Computed values

Sc3La2P4As [Imm2], +1.6% (010) biaxial strain by PBEsol -> near-Fermi-level density of states (DOS, window half-width ≈ 0.2 eV) 0.135 states/eV per atom, strain-induced change in total energy 7.079 meV per atom, ⟨σ∥⟩ (tension positive) 3.110 GPa
TiBiS2 [P-6m2], +3.6% shear strain between [11-20] and [0001] by r²SCAN -> ⟨dNN⟩ 2.553 Å, shortest bond length from Bi to its first coordination sphere 2.827 Å, distance from Bi to its farthest first-shell neighbor 2.827 Å
AgIn4 [C2/m] by PBEsol -> density ρ 8.098 g/cm^3, ⟨dNN⟩ 2.997 Å, unit-cell parameter a 11.13 Å, lattice constant b 3.159 Å, unit-cell edge length c 8.150 Å, ∠(a, c) of the conventional cell 125.8 degrees
ZrSnSiGeO7 [P1] by r2SCAN+rVV10 -> average electron effective mass 1.47 m_0